DFT results

1. BaSr2Fe2SnO9 (#164): rMS-RPBEl (remark: doubtful: it includes the strain energy of another functional's geometry) formation energy referenced to the P-3m1 phases of Sr3Fe2SnO9 and Ba3Fe2SnO9 4.598 meV/atom